Compound, Space group, Case, Functional, Remark, Result
hydroxylated (-111)-oriented monoclinic HfO2 surface with 2.3 × 10¹⁴ terminal and 2.3 × 10¹⁴ bridging OH per cm², -, "band of the Hf-F stretch of F bonded to Hf and W (mixed with the antisymmetric W-F stretch of F bonded to Hf and W; skeletal bend at W bonded to five F and two O; the lower in wavenumber of 2 such; one mode per cell) at the reacting site after the step O-H* + WF6 → O-WF5* + HF, cell area 1.3 nm²", rev-vdW-DF2, "not checked against measurements; other bonds also changed, which the equation doesn't show; the product may have lower forms", "infrared intensity (per cell, field normal to the surface) 0.4 km/mol"
fluorinated m-HfO2(-111) with 18.3 F/nm², -, "top Hf atom (originally bonded to 6 F; already out on the surface, 6.3 Å from its lattice site) carrying 2 PMe3, restructured surface, 1.31 nm² supercell", r²SCAN+rVV10, "a state may be metastable; the surface has many rebuilt forms, and lower ones may exist; the surface is metastable, as it has a lower form", Bader charge of the Hf atom 2.69 e; total Bader charge of the ligands 0.46 e; outward displacement of the Hf atom -0.09 Å; length of the Hf atom's shortest bond to the surface 2.12 Å; number of the Hf atom's remaining bonds to the surface 3
Rh(CH2CHCH2) adsorbed on Al/Rh-terminated RhAl(110) precovered with 3.0 I per nm², -, 1.01 nm² cell, RPBE//rev-vdW-DF2, the same calculation in rev-vdW-DF2 missed its lab check on clean surfaces, "formation energy (against Rh(s), CH4(g) and H2(g)) 3.42 eV; change in adsorption energy from the clean surface (positive if weaker) -0.12 eV"
ZrN, Fm-3m, "free-standing 1.78 nm thick (110) film, 11 atomic layers, 300 K, current along [1-10]", PBEsol on rescaled r²SCAN geometries, not checked against measurements, ballistic conductance per width 20.4 G₀/nm; ballistic conductance per cross-sectional area 0.893 ×10¹⁵ S/m²; ratio to the bulk's ballistic conductance per area 0.780; ratio to the bulk's conductivity (at the same constant relaxation time) 0.495; share of the ballistic conductance in the majority spin channel 51 %